Computed values

compound & system & functional & remark & result \\
\hline
C on Si's site with added F near the interface of nitrided SiO2 on the polar faces of 4H-SiC & 5.8 Å into the 4H-SiC from interface 1, the Si face, (0001), of 4H-SiC against nitrided SiO2 & HSE06 & one site in one model & integrated spin density in charge state -1 0.00 μB \\
amorphous phase of Y$_{2}$O$_{3}$ & reaction Y-O + HCl → Y-Cl + H-O of one molecule with one Y-O bond, post-reaction structure, one 2.32 Å bond selected for a low transition state, 6 O on the attacked Y, 3 Y on the leaving O, angles to that bond at O of 96° and 131° & r²SCAN+rVV10 & a learned potential made the glass; other bonds change too; the molecule falls apart with no barrier & Bader charge on the attacked Y atom 2.17 e; atoms-in-molecules (AIM) net charge of the leaving oxygen -1.42 e; Bader charge of the chlorine from the molecule -0.79 e; net Bader charge on the transferring H 0.62 e \\